Simulation summary

Calculations on a (111) slab of delta-titanium hydride (10.2 Å film) with r2SCAN yield an electronic density of states near the Fermi level (within about 0.2 eV) of 0.661 states/eV per atom.

With PBEsol, we obtain for the (110) surface of CoCuAl (I4mm) (10.0 Å film) an electronic density of states near the Fermi level (within about 0.2 eV) of 0.754 states/eV per atom.

Calculations on MgCdZr2Ni4In2 (Amm2) with LDA (remark: doubtful: it includes the strain energy of another functional's geometry) yield a formation enthalpy of -0.27 eV atom⁻¹.

In the lab, bulk CdS (sphalerite, F-43m) shows a band gap of 2.42 eV (298 K). With HSE06@PBE, we obtain for a (110) slab of zinc blende cadmium sulfide (F-43m) (8.2 Å film) a calculated band gap of 2.54 eV.